Simulation summary

At the r2SCAN-D4//ωB97X-D3(BJ) level, gaseous AlMe2(AsH3) (name: (arsine)dimethylaluminium) (remark: not checked against measurements; another form is lower in this method) shows an adiabatic electron affinity EA_ad (anion fragments into a weakly bound complex) of 0.53 eV and a negative-ion vertical detachment energy (ion made up of loosely held fragments) of 1.10 eV.
According to PBEsol on r2SCAN geometries, an extra Pd atom in amorphous Ru46W28N26 (relaxed from the largest voids, mean over sites) (remark: the same calculation in r2SCAN missed its lab check; a learned potential made the glass; the glass settled further at some sites; single hops understate the barrier to diffusion) has an energy barrier of the most facile single hop of 1.50 eV and a solution energy at the transition state of the lowest-barrier hop (bulk Pd reference) of 1.89 eV.
According to DFT (r2SCAN), silicon(IV) oxide (P4_12_12, No. 92) (α-cristobalite, uniaxial tension along [100], other stresses relaxed) has an effective elastic modulus of the slowest sound wave at tensile strain ε = 36.7% of 17.2 GPa.
According to ωB97M-V//ωB97X-D3(BJ), the gas-phase dissociation CrCp(OH) → Cr(OH) + Cp (remark: not checked against measurements) has a ΔE_diss(0 K) of 3.30 eV.
According to DFT-PBEsol, As impurity at the Σ9 (114)[1-10] symmetric tilt grain boundary in body-centered cubic Mo (areal solute density 1/0.84 nm⁻²) (remark: only its sign in r2SCAN was checked against measurements) has a free-surface minus interface segregation energy per solute atom (Rice-Wang, negative = embrittling), with the most stable site on either fracture surface of -1.57 eV.
According to DFT (r2SCAN), an O atom (bonded to 4 In; 2.94 Å from the defect) at an O vacancy (charge 0; the missing O was bonded to 3 In; nearest metals In at 1.6 Å, In at 2.0 Å, In at 2.4 Å, Zn at 3.1 Å and In at 3.5 Å) in amorphous indium zinc oxide with an atomic In:Zn ratio of 2:1 (remark: not checked against measurements; a learned potential made the glass; with the core hole its sign may differ) has a ΔEB(O 1s, initial state) with respect to the pristine-film O average of 0.40 eV and a defect-induced initial-state shift in the O 1s binding energy of the same atom of -0.08 eV.
According to transition-state theory on rev-vdW-DF2//r2SCAN+rVV10, the reaction H2 → H* + H* (dissociative adsorption) on clean monoclinic HfO2(-111) (slab area 1.31 nm² per cell) (remark: r2SCAN+rVV10 missed its lab check on barriers) has a log10 of the reaction rate per free site (s⁻¹) from the gas phase at 1 Torr and 100 °C of -4.4, a log10 of the reaction rate per free site (s⁻¹) from the gas phase at 1 Torr and 200 °C of -2.8, a log10 of the reaction rate per free site (s⁻¹) from the gas phase at 1 Torr and 300 °C of -1.8 and a log10 of the reaction rate per free site (s⁻¹) from the gas phase at 1 Torr and 400 °C of -1.0.
According to DFT-PBEsol, the band of the antisymmetric deformation of CH3 bonded to Si (mixed with the antisymmetric deformation of CH3 bonded to N; umbrella of CH3 bonded to N; 5 modes per cell) at the reacting site after the step SiMe3* → SiMe2* + Me* (earlier: SiMe3(NMe2) dissociates at its bond to NMe2) on bare iridium (111) substrate (supercell cross-section 1.0 nm²) (remark: such values missed their lab check in r2SCAN+rVV10; the product may have lower forms) has an intensity-weighted average harmonic wavenumber of 1345 1/cm.